Computed values

At the r2SCAN+rVV10 on rev-vdW-DF2 geometries level, an ordered monolayer of the sulfonic acid C12H26O3S (R-SO3H → RSO3* + H*, R = dodecyl, H* on a surface anion) on bare (10-10)-oriented GaN surface (4.06 × 10¹⁴ molecules/cm², 2 per cell) (remark: not checked against measurements) shows a reaction energy per molecule (from the uncoated surface and the gas, negative if favourable) of -4.70 eV. At the optB88-vdW on rev-vdW-DF2 geometries level, an ordered monolayer of the sulfonic acid C10H5F17O3S (R-SO3H → RSO3* + ½ H2, R = 1H,1H,2H,2H-perfluorodecyl) on bare Al(111) (2.42 molecules per nm², 1 per cell) (remark: not checked against measurements; a thicker slab binds a little more weakly) shows a reaction energy per molecule (from the uncoated surface and the gas, negative if favourable) of -3.26 eV. According to rev-vdW-DF2, an ordered monolayer of the amine C8H19N (R-NH2 → RNH2*, R = octyl) on bare RuAl(110) (3.19 molecules per nm², 2 per cell) (remark: not checked against measurements; r2SCAN+rVV10's magnetism here may be an artefact) has a reaction energy per molecule (from the uncoated surface and the gas, negative if favourable) of -1.71 eV, a reaction energy per area (from the uncoated surface and the gas, negative if favourable) of -5.5 eV/nm² and a work function of the uncoated surface of 4.96 eV. At the rev-vdW-DF2 level, an ordered monolayer of the amine C12H27N (R-NH2 → RNH2*, R = dodecyl) on pristine (110) surface of rutile GeO2 (2.8 × 10¹⁴ molecules/cm², 1 per cell) (remark: not checked against measurements; sensitive to the slab's thickness) shows a reaction energy per molecule (from the uncoated surface and the gas, negative if favourable) of -2.69 eV and a reaction energy per area (from the uncoated surface and the gas, negative if favourable) of -7.5 eV/nm². According to rev-vdW-DF2, an ordered monolayer of the carboxylic acid C7HF5O2 (R-COOH → RCOO* + ½ H2, R = pentafluorophenyl) on bare Cu(100) (3.16 molecules per nm², 2 per cell) (remark: not checked against measurements) has a reaction energy per molecule (from the uncoated surface and the gas, negative if favourable) of -1.37 eV, a reaction energy per area (from the uncoated surface and the gas, negative if favourable) of -4.3 eV/nm² and a work function of the uncoated surface of 4.80 eV. According to rev-vdW-DF2, an ordered monolayer of the thiol C6H6S (R-SH → RS* + ½ H2, R = phenyl) on adsorbate-free Pd(111) surface (4.36 × 10¹⁴ molecules/cm², 2 per cell) (remark: not checked against measurements; r2SCAN+rVV10's magnetism here may be an artefact) has a reaction energy per molecule (from the uncoated surface and the gas, negative if favourable) of -1.75 eV, a reaction energy per area (from the uncoated surface and the gas, negative if favourable) of -7.6 eV/nm² and a work function of the uncoated surface of 5.56 eV. At the optB88-vdW on rev-vdW-DF2 geometries level, an ordered monolayer of the thiol C6H6S (R-SH → RS* + H*, R = phenyl, H* on a surface anion) on pristine (110) surface of rutile SnO2 (4.66 × 10¹⁴ molecules/cm², 2 per cell) (remark: not checked against measurements; sensitive to the slab's thickness) shows a reaction energy per molecule (from the uncoated surface and the gas, negative if favourable) of -1.71 eV. According to optB88-vdW on rev-vdW-DF2 geometries, an ordered monolayer of the thiol C12H26S (R-SH → RS* + H*, R = dodecyl, H* on a surface anion) on clean α-Al2O3(1-102) surface (2.74 × 10¹⁴ molecules/cm², 2 per cell) (remark: not checked against measurements) has a reaction energy per molecule (from the uncoated surface and the gas, negative if favourable) of -2.65 eV.